Computed values

hydroxyl-covered (0001) face of alpha-Al2O3 bearing 15.3 bridged OH groups per square nanometre, surface O atom (bonded to H and 2 Al, and to Zr of the adsorbate; level with the adsorbate-free surface's top heavy atom) beside the adsorbed product of the step O-H* + O-Zr(C5H5)(NMe2)2* → (O)2Zr(C5H5)(NMe2)* + HNMe2 (earlier: ZrCp(NMe2)3 binds at O-H and loses NMe2 as HNMe2), adsorption density 0.73 nm⁻²
functional: r2SCAN+rVV10
remark: the product may have lower forms
d_O-H: 0.96 Å
distance from O to its nearest bonded Al neighbour: 1.87 Å
maximum O–Al bond length: 2.00 Å
surface–adsorbate O–Zr bond length: 2.36 Å